| crystal | space group | method | bulk modulus [GPa] |
|---|---|---|---|
| Ga$_{3}$Al$_{5}$Ge$_{6}$SiAs$_{9}$ | Cm | r2SCAN | 67 |